compound, symmetry, method, result
NaBiO3 (sodium bismuthate), R3c, HSE, net magnetization 0.0 μB per atom
ThCuNSe, R-3m, r2SCAN+rVV10, formation energy per atom -1.4 eV/atom
wadeite-type potassium tetrasilicate, -, DD-r2SCANH, theoretical energy band gap 9.0 eV
"ruthenium (0001) with an overlayer of copper (strain −1%, temperature 70 °C, pressure 10 Pa)", -, RPBE, lowest ΔE for place exchange with the second layer 1.44 eV; ΔE‡(O + H) 1.19 eV